Calculated properties

Mo in Im-3m, in uniaxial strain normal to (111), lateral lattice held by DFT-PBEsol (remark: not checked against measurements; in r2SCAN an instability sets in before the peak) => uniaxial-strain ideal strength σ_ideal at the first Cauchy stress maximum 46.3 GPa, engineering strain at the peak of the tensile stress–strain curve 30 %